## AlN (aluminum nitride), rhenium substituting for aluminum, charge -1, spin 5/2, about C3v symmetry, nucleus: Re with 4 N at 2.09 to 2.15 Å, part of the defect and with the most spin
PBEsol on HSE06 geometries results
remark: transition-metal guests' couplings missed their lab check; the orbital term is left out, and may be large
anisotropic ¹⁸⁷Re hyperfine constant b (A∥ = a + 2b): -2.78 MHz